crystal  symmetry  system  method  remark  result
one adsorbed Ge atom on an Mg(0001) substrate  -  -  transition-state theory on RPBE with r2SCAN+rVV10's prefactor  the same calculation in r2SCAN+rVV10 missed its lab check on barriers; the prefactor is assumed, and may be tenfold off  surface exchange rate per path for the adatom at 25 °C 150000 s⁻¹; surface exchange rate per path for the adatom at 100 °C 4.3e+06 s⁻¹; surface exchange rate per path for the adatom at 250 °C 1.9e+08 s⁻¹; surface exchange rate per path for the adatom at 400 °C 1.6e+09 s⁻¹
HfSiO4  I41/amd  La on Hf's site next to Ti on Hf's site, charge +1, spin 1, about C1 symmetry  PBEsol on HSE06 geometries  -  total spin population on the Hf atoms -0.03 electrons; total spin population on the La atoms 0.01 electrons; total spin population on the O atoms 2.03 electrons; total spin population on the Si atoms -0.01 electrons; total spin population on the Ti atoms 0.00 electrons
the reaction Ru(cymene)(tmm)* → Ru(cyclo[C(C(CH3)2)CHCHC(CH3)CHCH])(tmm)* + H* on Ru(0001) precovered with 1.9 tmm per nm²  -  1.59 nm² cell, cymene: p-cymene, tmm: trimethylenemethane  optB88-vdW//rev-vdW-DF2  the same calculation in rev-vdW-DF2 missed its lab check on clean surfaces' barriers; the barrier may be too high, as the path starts above the reactants' lowest state; any barrier to entering the layer is left out  energy of the activated complex relative to the reactant in the gas phase 0.13 eV
amorphous In-Ga-Zn-O (In:Ga:Zn = 5:1:3)  -  O atom (bonded to 1 In, 1 Ga and 1 Zn; 3.28 Å from the defect) at an O vacancy holding one H (charge -1; as H on metal; the missing O was bonded to 2 In, 1 Ga and 1 Zn; nearest metals Ga at 1.8 Å, In at 2.1 Å, In at 2.2 Å, Zn at 2.2 Å and In at 3.5 Å)  HSE06 on r2SCAN geometries  such values missed their lab check; a learned potential made the glass; it may ionize in a larger cell; metals trap two of the electrons, and in HSE06 such forms are almost never as stable as charge +1  ¹⁷O QCC (C_Q) 4.63 MHz
CH4(ad) → CH3(ad) + H(ad) on Al/Co-terminated CoAl(110) precovered with Al(CH3) at 6.6 × 10¹⁴ cm⁻²  -  supercell area of 0.91 nm²  harmonic transition-state theory on r2SCAN+rVV10//rev-vdW-DF2  the same calculation in rev-vdW-DF2 missed its lab check on clean surfaces' barriers; the layer rearranges into a higher form than its reference, and a lower one may exist; the barrier may be too high, as the path starts above the reactants' lowest state; the slab's lower magnetic state isn't used  log10 of the backward rate constant in site⁻¹ s⁻¹ at 300 °C and unit coverages 7.4
amorphous In-Ga-Zn oxide (In:Ga:Zn = 1:4:1)  -  O atom (bonded to 3 Ga and 1 Zn at 1.85 to 2.07 Å), defect-free, quenched sample 7  HSE06 on r2SCAN geometries  such values missed their lab check; a learned potential made the glass  ¹⁷O QCC (C_Q) -2.44 MHz
the aqueous equilibrium [V(H2O)6]³⁺ + C2H4O7P2⁴⁻ ⇌ [V(C2H5O7P2)(OH)(H2O)3]⁻ + 2 H2O  -  ligand, in any protonation state: 1-hydroxyethane-1,1-diphosphonate  PBE0-D3(BJ)/SMD//B3LYP-D4 with no outer waters  the same calculation in ωB97M-V/SMD missed its lab check; the method's mean absolute error on like measurements is 10.0 log units  log10 of the stability constant at 25 °C 54.2
Si–N bond scission by N(CH3)4⁺/OH⁻ in water for the Si(NHSiH3)(NH2)2-NHSiH3 cluster model of silicon nitride  -  1 M pre-complexed etchant, +3 explicit H2O, associative route  ωB97M-V/SMD//B3LYP-D4  this method missed its lab check  Gibbs energy change ΔG for forming the prereaction complex from the separated reactants at 25 °C 25.6 kJ/mol; free energy of the Si–O bond-forming transition state TS1 relative to the isolated reactants at 25 °C 49.5 kJ/mol; G_rel of the 1st intermediate (adduct, T = 25 °C, referenced to separated reactants) 25.2 kJ/mol; Gibbs energy ΔG of transition state 2 (transfer of hydrogen) relative to the infinitely separated reactants at 25 °C 54.1 kJ/mol; second-intermediate free energy referenced to the free reactants (adduct, 25 °C) 51.0 kJ/mol; relative Gibbs energy of intermediate 3 (adduct, 25 °C, separated reactants = 0) 44.9 kJ/mol
β-Si3N4(0001) surface with 6.0 NH2/nm² and 6.0 NH/nm²  -  reaction N-H* + AlMe2Cl → N-AlMe2* + HCl (first ligand exchange), cell area 1.50 nm²  r2SCAN+rVV10  not checked against measurements  energy change on reactant adsorption (adsorbed minus separated) -1.80 eV; energy of the separated products relative to the separated reactants 0.24 eV; E_rxn at the preferred site among those considered (non-interacting reactants to non-interacting products) 0.14 eV; ΔE_rxn from separated reactants to products still adsorbed on the surface -0.05 eV; desorption energy of the gaseous byproduct 0.29 eV
amorphous Ga-Zn oxide (Ga:Zn = 5:1)  -  Zn atom (bonded to 5 O; 3.99 Å from the defect) at an O vacancy (charge +2; the missing O was bonded to 4 Ga; nearest metals Ga at 2.0 Å, Ga at 2.1 Å, Ga at 2.3 Å, Ga at 2.4 Å and Ga at 3.6 Å)  r2SCAN  not checked against measurements; a learned potential made the glass; without the cell's charged background, about 0.2 eV higher per unit of positive charge; with the core hole its sign may differ  Zn 1s binding energy shift in the initial-state approximation, relative to the Zn mean in the pristine film 0.12 eV; initial-state contribution to the Zn 1s binding energy shift, referenced to the same atom with no defect present 0.17 eV
amorphous In-Ga-Zn-O (In:Ga:Zn = 2:3:1)  -  O atom (bonded to 2 Ga and 1 Zn; 3.57 Å from the defect) at interstitial H (charge +1; as a hydroxyl; nearest metals Zn at 2.3 Å, Zn at 2.4 Å, Ga at 2.4 Å, Ga at 2.5 Å and In at 3.0 Å)  LAK on r2SCAN geometries  such values missed their lab check; a learned potential made the glass; the sign means little, as η is near 1  ¹⁷O QCC (C_Q) -3.41 MHz
monoclinic hafnia  -  defect pair of a lutetium atom occupying a hafnium lattice site and a tungsten atom occupying a hafnium lattice site, lowest-energy structure taken separately for each charge  HSE06  the supercell may bias an open shell's anisotropy; not checked against measurements  ε(+1/0) − E_VBM at ΔV/V = -1.5% (hydrostatic) 3.072 eV; ε(+1/0) − E_VBM at ΔV/V = +1.5% (hydrostatic) 3.043 eV; (+1/0) charge transition level above the VBM at -2% biaxial strain in the (001) plane 3.166 eV; (+1/0) charge transition level above the VBM at +2% biaxial strain in the (001) plane 3.027 eV; Fermi level above EV at which the stable charge state changes between +1 and 0, at -1% strain under uniaxial stress along [100] 3.080 eV; Fermi level above EV at which the stable charge state changes between +1 and 0, at +1% strain under uniaxial stress along [100] 3.010 eV